| formula | space group | theory | result |
|---|---|---|---|
| tetragonal Sr₂FeO₃Cl | P4/nmm | r2SCAN+U | minimum Fe–O interatomic distance 1.90 angstrom; minimum Sr–O interatomic distance 2.45 angstrom; minimum Sr–Cl interatomic distance 3.01 angstrom |
| orthorhombic Cu₂OF₂ | Ibam | r²SCAN | minimum Cu–O interatomic distance 1.92 angstrom; minimum Cu–F interatomic distance 1.95 angstrom |
| monoclinic sodium trihydrogen selenite (NaH₃Se₂O₆) | P2₁/c | r²SCAN | minimum H–O interatomic distance 1.02 angstrom; minimum Se–O interatomic distance 1.66 angstrom; minimum Na–O interatomic distance 2.38 angstrom |
| hexagonal Ag₂P₃O₉ | P6₃/mcm | r²SCAN | minimum P–O interatomic distance 1.50 angstrom; minimum Ag–O interatomic distance 2.38 angstrom |
| orthorhombic K₂SiAs₂ | Ibam | r2SCAN+rVV10 | minimum Si–As interatomic distance 2.38 angstrom; minimum K–As interatomic distance 3.37 angstrom |
| trigonal Ag₂CrO₂ | P3̄m1 | r2SCAN+U | minimum Cr–O interatomic distance 1.98 angstrom; minimum Ag–O interatomic distance 2.20 angstrom |
| Rb2AgCl3 | Pnma | r2SCAN+rVV10 | minimum Ag–Cl interatomic distance 2.58 angstrom; minimum Rb–Cl interatomic distance 3.22 angstrom |
| 2H-silicon | - | r²SCAN | nearest-neighbour Si–Si distance 2.35 angstrom |
| monoclinic YMoN₃ | C2/c | r²SCAN | minimum Mo–N interatomic distance 1.76 angstrom; minimum Y–N interatomic distance 2.29 angstrom |
| Ba4NdMn3O12 | R-3m | r2SCAN+U | minimum Mn–O interatomic distance 1.81 angstrom; minimum Nd–O interatomic distance 2.30 angstrom; minimum Ba–O interatomic distance 2.78 angstrom |
| orthorhombic Co₂AlO₄ | Imma | r2SCAN+U | minimum Al–O interatomic distance 1.90 angstrom; minimum Co–O interatomic distance 1.93 angstrom |
| monoclinic Sr₃Ge₂P₄ | P2₁/c | r2SCAN+rVV10 | minimum Ge–P interatomic distance 2.31 angstrom; minimum Sr–P interatomic distance 3.03 angstrom |
| orthorhombic tellurium trioxide (TeO₃) | Pnna | r²SCAN | minimum Te–O interatomic distance 1.92 angstrom |
| Ti2Se3 | R-3 | r²SCAN | minimum Ti–Se interatomic distance 2.57 angstrom |
| rhombohedral scandium carbodiimide (Sc₂(CN₂)₃) | R3̄c | r²SCAN | minimum C–N interatomic distance 1.22 angstrom; minimum Sc–N interatomic distance 2.18 angstrom |
| monoclinic TaMoO₅ | C2/c | r2SCAN+U | minimum Mo–O interatomic distance 1.86 angstrom; minimum Ta–O interatomic distance 1.93 angstrom |